Computed values

A sheet of WMoS3Se was studied in PBEsol (remark: doubtful), where its electron affinity equals 4.1 eV.
Within PW91, the (112̄0) facet of In₂AlP₂As (P3m1, No. 156) (6.2 Å thick) is found to have an electron affinity of 4.6 eV.
Within PBE+D3, the (010) facet of Mg₄CdO₅ (Immm, No. 71) (4.4 Å thick) is found to have an electron affinity of 2.8 eV.
Within PBE+D3(BJ), the (010) surface of Al4P3As (Cm) (7.8 Å film) is found to have an electron affinity of 4.4 eV.
The (001) facet of BaCO₃ (Pnma, No. 62) (13.3 Å thick) was studied in PBE+D3(BJ), where its electron affinity equals 0.5 eV.
The (112̄0) facet of GaAlP₂ (P3m1, No. 156) (5.8 Å thick) was studied in PBEsol, where its electron affinity equals 4.6 eV.
The (100) facet of GeSi₃ (C2, No. 5) (H-passivated thin film, t = 6.8 Å) was studied in PBEsol, where its electron affinity equals 3.7 eV.
Within MS2, the (11-20) surface of AlGaMgO4 (R3m) (4.7 Å film) is found to have an electron affinity of 3.5 eV.
Within PBEsol, a (010) film of InI (about 12 Å thick, with K for the outermost In) is found to have an electron affinity of 2.2 eV.
The (110) facet of thortveitite-type In₂Ge₂O₇ (C2/m, No. 12) (15.7 Å thick) was studied in HSE06@PBE, where its electron affinity equals 5.4 eV.
A 2D sheet of In₄TeSe₂S was studied in r2SCAN (remark: doubtful), where its electron affinity equals 4.3 eV.
The (110) surface of rock-salt LiCl (Fm-3m) (9.0 Å film) was studied in rSCAN, where its electron affinity equals 1.3 eV.
Within rev-vdW-DF2, a 2D sheet of InGaSSe (P6₃mc, No. 186) (number of layers: 2) (remark: doubtful) is found to have an electron affinity of 4.4 eV.
The (100) surface of Cd3SeTe2 (I-4m2) (4.5 Å film) was studied in HSE06, where its electron affinity equals 3.2 eV.
Within PBE, the (112̄0) facet of CaFCl (P6₃/mmc, No. 194) (3.9 Å thick) is found to have an electron affinity of 2.6 eV.
A (10-11) film of Te (about 10 Å thick, with S for the outermost Te) was studied in LDA, where its electron affinity equals 5.2 eV.
Within PW91, a 2D sheet of GeSb₂Se₂Te₂ (R3m, No. 160) (layer count 1) (remark: doubtful) is found to have an electron affinity of 5.1 eV.
Within PBEsol, the (010) facet of Ta₂O₅ (Cmmm, No. 65) (13.0 Å thick) is found to have an electron affinity of 4.7 eV. Measurements on Ta2O5 (phase not stated) find an electron affinity of 3.3 eV.
Within HSE06@PBE, the (010) facet of SnSi₃ (Fmm2, No. 42) (H-passivated thin film, t = 4.8 Å) is found to have an electron affinity of 3.7 eV.
The (112̄0) facet of alpha-GeTe (R3m, No. 160) (8.3 Å thick) was studied in HSE06@PBE, where its electron affinity equals 3.9 eV. As measured, GeTe (R3m) has an electron affinity of 4.2 eV (2e+20 carriers per cm³, from Al-Al2O3-GeTe junction, tunnelling).
The (010) surface of TiSiO4 (Pmn21) (9.0 Å film) was studied in PBE, where its electron affinity equals 4.7 eV.
A 2D sheet of WMoO₆ (Pm, No. 6) (number of layers: 2) was studied in vdW-DF (remark: doubtful), where its electron affinity equals 6.9 eV.
Within PBE0@PBE, the (100) surface of alpha-KHF2 (I4/mcm) (8.4 Å film) is found to have an electron affinity of 0.7 eV.
A sheet of InTe (P63/mmc) (2 layers) was studied in PBE+D3(BJ), where its electron affinity equals 4.1 eV.